Calculated properties

Task: estimate the r2SCAN result for Li2MnScCrO5 (Cc).
Answer: mass per unit volume 4.08 g/cm³, energy relative to the most stable decomposition products 56 meV per atom and atomisation energy per atom 5.41 eV atom⁻¹

Task: estimate the r2SCAN result for Ti2Mo3Al5 (C2/m).
Answer: mean atomic volume 15.4 Å3/atom

Task: estimate the r2SCAN+rVV10 result for CoBr2 (Pna21).
Answer: largest atomic magnetic moment 2.45 μ_B, saturation magnetisation μ_0M_s 0.00 T and energy of the lowest non-ferromagnetic order relative to the ferromagnetic state -38 meV per magnetic atom
In experiments on CoBr2 (P-3m1), the ordered moment is 2.86 μB (for Co, 4.2 K).

Task: estimate the r2SCAN result for Zr2VMn3 (P63/mmc) (remark: the magnetic order is undecided).
Answer: largest atomic magnetic moment 2.99 μ_B, saturation magnetisation μ_0M_s 0.47 T and absolute spin polarisation at the Fermi level 22 %